Calculated properties

r2SCAN+rVV10 run on hydrogen chloride in P63/m finished: principal component of the electric field gradient at the chlorine nucleus = 29.87 10²¹ V/m², chlorine quadrupole asymmetry parameter = 0.11, ³⁵Cl NQR frequency = 29.56 MHz, ³⁵Cl nuclear quadrupole coupling constant = 59.01 MHz
DFT-r2SCAN run on (CF4)(ClF) in Pm finished: principal component of the electric field gradient at the chlorine nucleus = 75.10 10²¹ V/m², chlorine quadrupole asymmetry parameter = 0.01, ³⁵Cl NQR frequency = 74.18 MHz, ³⁵Cl nuclear quadrupole coupling constant = 148.35 MHz
r2SCAN+rVV10 run on tin(IV) chloride in P-43m finished: principal component of the electric field gradient at the chlorine nucleus = 24.86 10²¹ V/m², chlorine quadrupole asymmetry parameter = 0.00, ³⁵Cl NQR frequency = 24.56 MHz, ³⁵Cl nuclear quadrupole coupling constant = 49.11 MHz